Within WC, TiNbAl (space group P63/mmc) is found to have an average DOS within approximately ±0.2 eV of the Fermi level of 0.465 states/eV per atom.